Simulation summary

r2SCAN with semicore states run on amorphous oxide with a metal composition of In:Ga:Zn = 10:1:1, O atom (bonded to 4 In at 2.12 to 2.24 Å) (the higher in coupling of 2 such), defect-free, quenched sample 5 (remark: such values missed their lab check; a learned potential made the glass) finished: quadrupole coupling C_Q of ¹⁷O = 1.73 MHz
LAK on r2SCAN geometries run on amorphous oxide with a metal composition of In:Ga:Zn = 1:2:1, O atom (bonded to 1 Ga and 2 Zn; 3.97 Å from the defect) at an O vacancy holding one H (charge -1; as H on metal; the missing O was bonded to 1 In, 1 Ga and 1 Zn; nearest metals Ga at 1.6 Å, Zn at 1.7 Å, In at 2.5 Å, Zn at 3.2 Å and Ga at 3.2 Å) (remark: such values missed their lab check; a learned potential made the glass; metals trap two of the electrons, and in HSE06 such forms are almost never as stable as charge +1) finished: quadrupole coupling C_Q of ¹⁷O = 4.80 MHz